First-principles data

Task: estimate the LDA result for a sheet of Pd2SeTe (on the lattice of Mn2SeTe).
Answer: density of electronic states g(E) within roughly 0.2 eV on either side of the Fermi level 0.836 states/eV per atom

Task: estimate the PBEsol result for tetragonal Al2AsBi [P-4m2, No. 115].
Answer: atomic volume 27.6 A^3/atom

Task: estimate the PET-OMat-S (machine-learned potential) result for tetragonal Al2CoCu [P4/mmm, No. 123] (pressure: 5 GPa).
Answer: atomic volume 12.0 A^3/atom

Q: What does HSE06@PBE give for hexagonal carbon dioxide (CO2) [P6422, No. 181]?
A: The calculated bandgap is 8.67 eV.